compound  system  theory  remark  Hf-177 isotropic HFCC [MHz]  axial part (A∥ − A_iso)/2 of the ¹⁷⁷Hf hyperfine tensor [MHz]
baddeleyite-type HfO2  W_Hf-C_O associate, charge -2, spin 1, on the O site with 4 Hf at a mean 2.20 Å, about C1 symmetry, nucleus: Hf with 6 O at 2.08 to 2.30 Å and 1 C at 2.10 Å, 3.88 Å from the atom with the most spin  HSE06  hardly checked against measurements for such a metal; the isotropic part lacks core polarization  11.8  1.34